compound  system  theory  remark  Xe 3d5/2 binding energy (referenced to the vacuum level of the adsorbate-free surface, calibrated to one measured line) [eV]
pristine (101) facet of anatase TiO2  Xe atom (bonded to 2 F) of intact adsorbed XeF2, adsorption density 0.86 nm⁻²  r2SCAN ΔSCF on r2SCAN+rVV10 geometries  its lab check passed, but had no case like this; at best metastable, as a reacted form is lower; less sure, as electrons probably drifted into a level that the hole pulls down  678.36